LaCoO3 (space group Imma) (-3% biaxial strain in the (010) plane) was studied in PBEsol, where its N(E) within ~0.2 eV of E_F equals 0.614 states/eV per atom, its spin polarization ratio near the Fermi energy equals -51.26 %, its maximum local spin moment equals 0.905 Bohr magnetons, its strain energy E_s equals 19.38 meV atom⁻¹ and its mean in-plane stress σ_∥ (positive = tensile) equals -9.760 GPa.
Within PBEsol, Ru5Ni (space group P-6m2) (on the lattice of Ru5Pt) is found to have an average nearest-neighbour interatomic distance of 2.645 Å and an average of the 12 shortest interatomic distances from the Ni site of 2.672 Å.